DFT results

According to r2SCAN+rVV10 and r2SCAN, anti-CdCl2-type Cs2O in R-3m has a mean longitudinal optical phonon energy of 37 meV.